{"compound": "In3Ga5TeSe7", "space_group": "P3m1", "system": "Hg substituting for Ga (site 3 of 5), 1 in 15", "method": "rVV10", "remark": "doubtful", "net spin moment of the cell [μB]": 0.117, "largest spin moment on one atom [μB]": 0.030}
{"compound": "Na₂NbVS₄", "space_group": "P6̄m2, no. 187", "system": "vanadium-site Ti (Ti_V), 1 in 4", "method": "PBEsol", "remark": "doubtful", "net spin moment of the cell [μB]": 0.121, "largest spin moment on one atom [μB]": 0.031}
{"compound": "MgInCl₃", "space_group": "Pm3̄m, no. 221", "system": "neutral antisite Cl on the In sublattice (ClIn), 40-atom cell", "method": "TASK", "remark": "doubtful: the cell's symmetry or starting geometry may have kept it from a lower structure", "net spin moment of the cell [μB]": 2, "largest spin moment on one atom [μB]": 0.568}
{"compound": "ScRuPb₂O₆", "space_group": "P2₁/c, no. 14", "system": "neutral vacancy on the Sc sublattice (VSc), 40-atom cell", "method": "HSE06", "remark": "not the ground state", "net spin moment of the cell [μB]": 9.003, "largest spin moment on one atom [μB]": 1.554}
{"compound": "ordered Cs₁.₅Rb₀.₅CdPb", "space_group": "Pm, no. 6", "system": "Pb-site Tl (TlPb) (site 2 of 2), 1 in 8", "method": "r²SCAN", "net spin moment of the cell [μB]": 1, "largest spin moment on one atom [μB]": 0.128}
{"compound": "ordered ZnS₀.₁₂₅Se₀.₈₇₅", "space_group": "P1, no. 1", "system": "Zn-site Fe (FeZn) (site 3 of 6), 1 in 24", "method": "r²SCAN", "net spin moment of the cell [μB]": 4, "largest spin moment on one atom [μB]": 3.431}
{"compound": "kyanite (Al₂SiO₅)", "space_group": "P1̄, no. 2", "system": "Al-site W (WAl) (site 1 of 4), 1 in 8", "method": "r²SCAN", "net spin moment of the cell [μB]": 3, "largest spin moment on one atom [μB]": 1.628}
{"compound": "ordered GaP₀.₃₇₅As₀.₆₂₅", "space_group": "P2, no. 3", "system": "neutral antisite Ga on the As sublattice (GaAs) (site 2 of 3), 32-atom cell", "method": "r²SCAN", "remark": "doubtful: the moment doesn't fit the electron count, so bands are partly filled on this k-mesh", "net spin moment of the cell [μB]": 1.037, "largest spin moment on one atom [μB]": 0.137}
{"compound": "fergusonite LuTaO₄", "space_group": "C2/c, no. 15", "system": "O-site H (HO) (3-fold site), 12.5% H", "method": "LAK", "net spin moment of the cell [μB]": 1, "largest spin moment on one atom [μB]": 0.631}
{"compound": "ordered AgInSe₀.₅Te₁.₅", "space_group": "C2, no. 5", "system": "Te-site Bi (BiTe) (site 1 of 2), 1 in 12", "method": "LDA", "net spin moment of the cell [μB]": 0.965, "largest spin moment on one atom [μB]": 0.473}
{"compound": "Cs2NiBrCl5", "space_group": "I4mm", "system": "Se substituting for Br, 1 in 4", "method": "PBEsol", "net spin moment of the cell [μB]": 1.003, "largest spin moment on one atom [μB]": 0.658}
{"compound": "ordered GaP₀.₇₅As₀.₂₅", "space_group": "Cmc2₁, no. 36", "system": "neutral vacancy on the As sublattice (VAs), 32-atom cell", "method": "DD-PBE0", "remark": "doubtful", "net spin moment of the cell [μB]": 0.500, "largest spin moment on one atom [μB]": 0.066}